First-principles data

We ran rev-vdW-DF2//r²SCAN+rVV10 on the reaction SiH4(g) → SiH3* + H* (dissociative adsorption; SiH3 goes to the Ge atom and H to the Si atom) at the two atoms of one dimer (bare Si and bare Ge) on otherwise H-covered Si(001)-2×1 (2.36 nm² cell) (remark: r2SCAN+rVV10 missed its lab check on barriers) and found that its activation barrier from the adsorbed state is 0.38 eV, its relative energy of the transition state (zero = separated reactants) is 0.06 eV, its reverse reaction barrier is 1.91 eV and its max(Ej − Ei) over all states i and later states j of the reaction path is 0.38 eV.
When an O atom (bonded to 1 In and 2 Ga; to 1 In and 3 Ga without the defect; 3.32 Å from the defect) at an O vacancy (charge +2; the missing O was bonded to 2 Ga and 1 Zn; nearest metals Ga at 1.8 Å, Zn at 2.0 Å, Ga at 2.1 Å, Ga at 3.3 Å and Ga at 3.7 Å) in underdense amorphous InGaZnO4 of density 5.53 g/cm³ is calculated with r2SCAN (remark: such values missed their lab check; a learned potential made the glass), the C_Q (e²qQ/h) of ¹⁷O is 5.57 MHz and the quadrupolar asymmetry is 0.49.
We ran HSE06-D3(BJ)//r²SCAN+rVV10 on the reaction N-H* + Hf(MeCp)2Me2 → N-Hf(MeCp)Me2* + MeCpH (Hf(MeCp)2Me2 = dimethylbis(methylcyclopentadienyl)hafnium) on amorphous Si3N4 surface with 4.3 NH2 nm⁻² and 4.3 NH nm⁻² (2.33 nm² periodic slab model) (remark: r2SCAN+rVV10 missed its lab check on barriers; its edge-sharing tetrahedra may be unusually reactive; one patch of a glass that a learned potential made; the slab has a lower form) and found that its Ea from the adsorbed state is 1.85 eV and its ΔETS (vs. separated reactants) is 0.84 eV.
When Pca2₁ Hf0.5Zr0.5O2 with an uncompensated oxygen-vacancy concentration of 3.12% of the O sublattice (zero pressure, one Hf16Zr16O62 SQS) is calculated with PBEsol (remark: not checked against measurements), the K_VRH is 205 GPa and the GH is 105 GPa.
When an Al atom (in C6H19AlN3; bonded to 3 N, and to Si of the surface) of reacted Al(NMe2)3 (turned into C6H19AlN3 (with H from the slab, on Si)) on H–Si(100)(2×1) with one Si–H bond per dimer atom (surface coverage 0.85 nm⁻²) is calculated with r²SCAN ΔSCF on r²SCAN+rVV10 geometries (remark: not checked against measurements; other products may be lower), the core-level Al 2p3/2 binding-energy shift (relative to Al bonded to 3 N in gaseous Al(NMe2)3) is -1.16 eV, the initial-state part of the Al 2p3/2 shift (relative to Al bonded to 3 N in gaseous Al(NMe2)3) is 0.62 eV and the final-state (screening) part of the Al 2p3/2 shift (relative to Al bonded to 3 N in gaseous Al(NMe2)3) is -1.78 eV.
We ran r²SCAN+rVV10//rev-vdW-DF2 on the CoH(PF3)4 + H → Co(PF3)4 + H2 reaction with all species adsorbed on Co/Si-terminated CoSi(100) (remark: the same calculation in rev-vdW-DF2 missed its lab check; the slab's lower magnetic state isn't used) and found that its activation energy Ea (reference: reactants adsorbed separately) is 0.44 eV.
When layered hexagonal (held flat) AlN with Zn on 12.5% of the cation sites and Si on 12.5% of the cation sites (stress-free, one quasi-random Al36Zn6Si6N48 cell) is calculated with LDA (remark: not checked against measurements), the lattice constant a is 3.271 Å and the cell parameter c is 4.149 Å.
When the aqueous cleavage of the Si-O bond of SiF2-O in the ring SiF2O(SiH2O)4 (a cluster model of SiO2) by OH⁻ (3 further explicit waters, etchant at 1 mol/L, associative path) is calculated with LC-ωPBE-D3(BJ)/SMD//B3LYP-D4 (remark: this method missed its lab check; no saddle was found, so a constrained structure stands in for it), the G_rel of the Si–O bond-forming, H-transfer transition state TS1 (25 °C, zero at separated reactants) is 41.4 kJ mol⁻¹.
We ran r²SCAN+rVV10 on the band of the bend of SiH bonded to three C (mixed with the motion of the slab's own bonds; skeletal bend at C bonded to four Si; the 3rd highest in wavenumber of 3 such; one mode per cell) at the reacting site after the step SiH4(g) → SiH3* + H* (at two bonded surface atoms (bare Si and bare C)) on H-terminated 4H-SiC(11-20) (apart from the reaction site) (slab model with a cell area of 1.1 nm²) (remark: not checked against measurements; the product may have lower forms; less sure, as it couples to atoms that were held) and found that its infrared intensity per cell for polarization perpendicular to the surface is 0.9 km/mol.
When the elementary step *NbI → *Nb + *I on the Si-terminated (10-12) surface of NbSi2 is calculated with rev-vdW-DF2 (remark: this method puts whole depositions too far uphill; the surface itself rearranges), the ΔE_rxn (species adsorbed separately) is 0.63 eV.
When w-GaN:Y with Y at 33.3% of cation sites ((0001) epitaxial film, -2% biaxial strain, alloy modeled by one Ga32Y16N48 SQS, polarization reversal of 48 formula units along the lowest path found without constraints) is calculated with r²SCAN+rVV10 (remark: not checked against measurements), the energy barrier for polarization reversal is 54.0 meV per formula unit.
We ran r²SCAN molecular dynamics on one impact of a neutral 25 eV He atom on pristine W(100) (normally incident, aimed 0.70 Å from a top-layer W atom and 1.57 Å from one 1.5 Å deep, substrate temperature 0 K, depths relative to the highest substrate atom, negative above it) (remark: one trajectory, not a mean) and found that its kinetic energy of the projectile at t = 0.4 fs is 24.97 eV, its kinetic energy of the projectile at t = 2.2 fs is 24.90 eV, its kinetic energy of the projectile at t = 4.1 fs is 24.74 eV, its kinetic energy of the projectile at t = 6 fs is 23.69 eV, its kinetic energy of the projectile at t = 8.1 fs is 12.29 eV and its kinetic energy of the projectile at t = 8.6 fs is 9.94 eV.
We ran r2SCAN on layered hexagonal Al0.67Sc0.33N alloyed with La (16.7% of the cation sublattice), flat layers imposed (in-plane lattice fixed to that of wurtzite (0001) at +3% biaxial strain, one Al24Sc16La8N48 special quasirandom structure) (remark: not checked against measurements) and found that its relative energy with respect to the wurtzite film is 149.3 meV per formula unit.
We ran r²SCAN+rVV10 on a vacuum-separated ZrO2 (111) slab containing 5 cation planes and constructed from the non-centrosymmetric orthorhombic structure (space group Pca2_1) (top and bottom surfaces each with 1 adsorbed HF per 46 Å² cell, polar direction c) (remark: not checked against measurements; it may have no barrier to the lower form; sensitive to the arrangement of H; only metastable; the k-mesh can miss a band edge) and found that its E_vac − E_CBM(bulk) at the positive polar face is 2.69 eV and its EA (bulk band edge, negative polar face) is 4.18 eV.
We ran scalar-relativistic LDA on an isolated system of one neutral argon atom and one neutral titanium atom (lowest electronic state found, classical scattering, repulsive part of the potential, vs. center-of-mass energy) (remark: not checked against measurements) and found that its diffusion cross-section Q⁽¹⁾ at E = 100 eV is 3.38 Å², its diffusion cross-section Q⁽¹⁾ at E = 300 eV is 1.94 Å², its diffusion cross-section Q⁽¹⁾ at E = 1000 eV is 0.935 Å² and its diffusion cross-section Q⁽¹⁾ at E = 3000 eV is 0.419 Å².
We ran r²SCAN+rVV10 on the reaction Si-O + H2O → Si-OH + H-O of one molecule with one Si-O bond in a-Zn2SiO4 (at one 1.62 Å bond of the attacked SiO4 unit, selected for low transition-state energy, the leaving O bound to 1 Si and 2 Zn at 95° and 142° from the bond) (remark: barely checked against measurements; a learned potential made the glass; other bonds change too; probably about 0.2 eV too low, to judge by coupled cluster on molecules; the search is unsure in glasses with a metal; includes the molecule's move from another atom, where it may react more easily; the attacked bond doesn't fully break) and found that its reaction barrier measured from the molecule's most stable state beside the bond is 0.65 eV.
When gaseous SnBr4 (name: tin tetrabromide) is calculated with ωB97X-D3(BJ), the energy of zero-point vibrations is 0.095 eV, the harmonic frequency of the softest vibrational mode is 60 1/cm and the highest harmonic vibrational frequency is 303 1/cm.
We ran r2SCAN on oxygen interstitial (O_i) in amorphous Ga-Zn oxide with Ga:Zn = 1:1 (site forming a peroxide in charge state 0, one O bonded to Ga (1.91 Å) and Zn (2.00 Å), the other to Ga (1.89 Å) and Zn (2.32 Å)) (remark: a learned potential made the glass; not checked against measurements, and a related check on crystals missed; a single hole may be bound too weakly; one site in one model; a lower form of another sort isn't counted) and found that its (-/0) acceptor level below the conduction band is 0.89 eV, its (2-/-) double acceptor level below the conduction band is 1.62 eV, its (-/0) acceptor level above the valence band is 0.81 eV and its (2-/-) double acceptor level above the valence band is 0.08 eV.
We ran CCSD(T)//ωB97X-D3(BJ) on dissociative electron attachment to gas-phase CrOF3 yielding F⁻ and CrOF2 (remark: not checked against measurements; some of this molecule's thresholds have a large triples correction) and found that its thermochemical threshold Eth(0 K) is 0.32 eV.
We ran scalar-relativistic r²SCAN on an isolated pair of neutral Mg atoms (lowest electronic state found, classical scattering by the repulsive part of the potential, Mg striking Mg at rest, by laboratory energy) (remark: not checked against measurements) and found that its nuclear stopping cross section at 200 eV is 239 eV Å², its nuclear stopping cross section at 600 eV is 398 eV Å², its nuclear stopping cross section at 2000 eV is 533 eV Å² and its nuclear stopping cross section at 6000 eV is 635 eV Å².
When cation–anion co-doped tetragonal HfO2 (P42/nmc) with Sc on 12.5% of cation sites and F on 6.25% of anion sites (zero pressure, one Hf28Sc4O60F4 SQS) is calculated with r²SCAN+rVV10 (remark: the tetragonal cell is distorted, and is tetragonal only on average), the effective coordination number around Sc is 6.6, the d_mean(Sc), bond length is 2.132 Å, the effective coordination number around Hf is 6.7, the d_mean(Hf), bond length is 2.136 Å, the effective coordination number around O is 3.4 and the d_mean(O), bond length is 2.133 Å.
We ran rev-vdW-DF2//r²SCAN+rVV10 on the reaction Hacac → acac* + H* (by O-H scission; Hacac = acetylacetone (enol)) on pristine Pt(111) (1.07 nm² periodic slab model) (remark: r2SCAN+rVV10 missed its lab check on barriers; its electronic state is in doubt) and found that its Ea from the adsorbed state is 0.67 eV and its ΔETS (vs. separated reactants) is -0.43 eV.
We ran RPBE on chlorine incorporated on the aluminum sublattice in Ni2Al3 (space group #164) (aluminum site, Wyckoff 1a) (remark: not checked against measurements) and found that its formation energy relative to the most stable Cl site in the extreme Ni-rich limit, where a native defect has zero formation energy is 0.69 eV, its formation energy relative to the most stable Cl site in the extreme Al-rich limit, where a native defect has zero formation energy is 2.18 eV and its relative formation energy of Cl (most stable site = 0) at chemical potentials midway between the two limits is 1.43 eV.
We ran r²SCAN-D4//ωB97X-D3(BJ) on the gas-phase reaction H2O + cyclo[NHSiH2NHSiH2] → NH2SiH2NHSiH2OH (second reactant: a molecular model of a silazane ring of two Si; surface modeled: silicon nitride) (remark: not checked against measurements; a structure keeps a stray imaginary mode) and found that its heat of reaction ΔH at 298 K is -139.0 kJ mol⁻¹.
We ran rev-vdW-DF2//r²SCAN+rVV10 on the reaction Mo(C6H6)2 → C12H11Mo* + H* (by C-H scission) at a full inhibitor layer of acetylacetone (enol) (bound by Hacac → C5H7O2* + ½ H2; 3.3 per nm²) on bare Mo(110) (1.54 nm² cell) (remark: not checked against measurements; a spectator ligand has slipped on or left its metal; a structure isn't fully relaxed) and found that its ΔETS (vs. separated reactants) is 2.87 eV, its transition-state destabilization by the inhibitor (positive if raised), inhibited minus uninhibited surface at their respective best sites is 5.80 eV and its ΔE_rxn (separated reactants → adsorbed products) is 2.29 eV.
When Cl substituting for Ni at the coincidence interface of NiAl(110) with bcc Ta(110) (areal solute density 1/0.70 nm⁻², commensurate 2:3 surface cells, θ = 0°, ε(Ta) = 0.1%, 0.1%) is calculated with r2SCAN (remark: this method missed its lab check; an idealized interface, with no sites tried inside the Ta; the conductor would break within itself first), the ΔW_sep per solute atom (Rice-Wang), solute on the NiAl fracture surface, negative for embrittlement is -3.23 eV and the solute-induced change in the work of separation per unit area, with the solute left on the NiAl fracture surface is -0.74 J m⁻².
When gaseous AgCl(PH3) (name: chloro(phosphine)silver) is calculated with ωB97X-D3(BJ), the r(Ag-Cl) is 2.286 Å, the r(Ag-P) is 2.318 Å and the θ_Cl-Ag-P is 180 deg.
When the reaction HfCl4 → HfCl4* (between the inhibitors) at a full inhibitor layer of 3-hexyne (bound by hexyne + H* → C6H11*; 2.7 per nm²) on amorphous TiO2 surface with an OH density of 4.1 nm⁻² (at a gas pressure of 10 Pa, in a 1.46 nm² simulation cell) is calculated with transition-state theory on HSE06-D3(BJ)//r²SCAN+rVV10 (remark: not checked against measurements; a lower path may exist; from a constrained structure, not a true saddle; one patch of a glass that a learned potential made; the top may be a constrained point on the way into the layer; with estimated vibrations), the log10 of the net rate per site in s⁻¹ at 150 °C, for this reaction in the absence of competing ones is -9.0, the log10 of the net rate per site in s⁻¹ at 250 °C, for this reaction in the absence of competing ones is -4.7 and the log10 of the net rate per site in s⁻¹ at 350 °C, for this reaction in the absence of competing ones is -1.8.
When the gas-phase reaction BaCp2 + H2O → BaCp(OH) + CpH is calculated with PBE0-D3(BJ) (remark: not checked against measurements), the heat of reaction at 298 K (ΔH, negative if exothermic) is 68.7 kJ mol⁻¹ and the entropy change of the reaction at 298 K and 1 bar is 33 J/(mol K).
We ran LAK on r²SCAN geometries on an In atom (bonded to 5 O at 2.05 to 2.20 Å) in amorphous In-Ga-Zn oxide (In:Ga:Zn = 10:1:1) (defect-free, quenched sample 2) (remark: such values missed their lab check, which had only other elements; a learned potential made the glass; the sign means little, as η is near 1) and found that its ¹¹⁵In NQCC (C_Q) is 212 MHz.
We ran HSE06 ΔSCF on r²SCAN+rVV10 geometries on a Si atom (in C4H12NSi; bonded to 2 H and N, and to O of the surface) of the adsorbed product of the step O-H* + SiH2(NHtBu)2 → O-SiH2(NHtBu)* + tBuNH2 on (0001)-oriented α-Al2O3 with its surface hydroxylated to 15.3 bridging OH per nm² (surface coverage 0.73 nm⁻²) (remark: its lab check passed, but had no case like this; the product may have lower forms) and found that its Si 2p3/2 binding energy (referenced to the vacuum level of the adsorbate-free surface, calibrated to one measured line) is 105.59 eV.
When the reaction Ti(NH2)(Cp)* → Ti(NH2)* + (Cp)* on N/Ti-terminated TiN(100) is calculated with optB88-vdW//rev-vdW-DF2 (remark: the same calculation in rev-vdW-DF2 missed its lab check), the activation barrier relative to the adsorbed reactant is 2.08 eV.